* Mg-MOF-74 with Ni substituted at 3 of the six metal sites and Cl on the linker rings: PBE-D4 BE of PH3 107 kJ mol⁻¹, BE of CO2 49.0 kJ mol⁻¹, maximum diameter of a sphere that can be included 9.76 Å, diameter of the largest free sphere (Df) 8.2 Å
* Mg MOF-74 with Ni on 3 of six sites and F on its rings: r2SCAN-D4 BE of PH3 93.8 kJ mol⁻¹, BE of CO2 53.8 kJ mol⁻¹, volumetric mass density 1.20 g/cm³, diameter of the largest free sphere (Df) 9.8 Å
* MOF-74(Zn) with Zn occupying 2 out of 6 metal positions and H on the aromatic rings: PBE-D4 BE of PH3 66.3 kJ mol⁻¹, volumetric mass density 1.24 g/cm³, diameter of the largest free sphere (Df) 11 Å
* MOF-74(Zn) with Zn occupying 3 out of 6 metal positions and F on the aromatic rings: the DFT code (rVV10) BE of PH3 86.6 kJ mol⁻¹, BE of CO2 42.8 kJ mol⁻¹, maximum diameter of a sphere that can be included 11.4 Å, diameter of the largest free sphere (Df) 10 Å